Simulation summary

melt-quenched amorphous InGaZnO4 (quench rate 3 K/ps), Ga atom (bonded to 4 O; 2.80 Å from the defect) at an O vacancy (charge +2; the missing O was bonded to 3 In; nearest metals In at 2.3 Å, In at 2.6 Å, In at 2.7 Å, Ga at 2.8 Å and Ga at 3.1 Å) by DFT-r2SCAN (remark: such values missed their lab check; a learned potential made the glass) → ⁷¹Ga quadrupolar coupling constant C_Q 24.5 MHz, quadrupolar asymmetry 0.56